Computed values

clean (110) surface of molybdenum in comparison with amorphous SiO2 bearing 4.1 OH per square nanometer, initial uptake of Mo(CO)6 after the inhibitor methanesulfonic acid (100 Pa; a layer with a one-molecule gap in each cell wherever it stays), P_prec = 10 Pa / transition-state theory on optB88-vdW//r2SCAN+rVV10 (no better than guessing on published processes) (remark: r2SCAN+rVV10 missed its lab check on sticking probabilities; first steps on ideal surfaces, not a film's selectivity; one patch of a glass that a learned potential made; the limits are for a further step that takes 1 s or no time; the slab has a lower form; this approach missed its lab check on selectivity; uptake on Mo(110) may be too low) / lower bound on the base-10 logarithm of the uptake rate on Mo(110) relative to SiO2 at 150 °C: -4.0 / lower bound on the base-10 logarithm of the uptake rate on Mo(110) relative to SiO2 at 250 °C: -4.1 / upper end of the range of log10(rate on Mo(110) / rate on SiO2) for uptake at 150 °C: -2.7 / upper end of the range of log10(rate on Mo(110) / rate on SiO2) for uptake at 250 °C: -3.1